{"formula": "H interstitial (H_i) near the interface, o-HfO₂(100) on a-SiO₂", "case": "4.0 Å deep on the o-HfO₂ side of interface 2, +1 charge state bonded to 1 O, -1 charge state bonded to 3 Hf", "xc": "HSE06", "remark": "one site in one model; a metastable level; the H stays a proton, with its electrons on the stack's own atoms; this method missed its lab check; includes rebonding", "optical (-1 → 0) transition level above the o-HfO₂ VBM [eV]": 0.74, "energy gained by relaxing the defect in charge state 0 from the geometry of charge state -1 [eV]": 2.02, "ΔQ (0/-1) [amu^½ Å]": 8.4}